Simulation summary

| formula | space group | theory | net spin moment [Bohr magnetons per atom] |
|---|---|---|---|
| Sr3ZrTiRuO9 | P3m1 | PBEsol | 0.13 |